Calculated properties

Formula  Symmetry  Case  Functional  Remark  Result
InAlO₃  No. 8  -  r2SCAN  doubtful: it includes the strain energy of another functional's geometry  formation energy -2.44 eV per atom
BaGa₂As₂(010) surface  No. 14  9.9 Å film  BLYP+D3  -  ionization energy 2.82 eV